Task: estimate the DFT-r2SCAN result for Al2Ir3Mn (P-3m1, trigonal).
Answer: density of states within about 0.2 eV of the Fermi level 0.306 states/eV per atom, spin polarisation near the Fermi level 61.92 %, shear modulus (Hill average) 125.7 GPa, Young's modulus (Hill average) 320.8 GPa, elastic constant C11 420.6 GPa and elastic constant C12 162.7 GPa

Q: What does optPBE-vdW give for the Os2U (10-10) surface (P63/mmc, hexagonal) (film thickness 9.3 Å)?
A: The density of states within about 0.2 eV of the Fermi level is 2.119 states/eV per atom.

Task: estimate the DFT-PBEsol result for the CuAu4Pd3 (010) surface (C2/m, monoclinic) (film thickness 10.0 Å) (remark: doubtful).
Answer: density of states within about 0.2 eV of the Fermi level 0.500 states/eV per atom

Task: estimate the DFT-HSE06 result for the Zn2Rh3Mo (101) surface (P4/mmm, tetragonal) (film thickness 10.9 Å).
Answer: density of states within about 0.2 eV of the Fermi level 0.444 states/eV per atom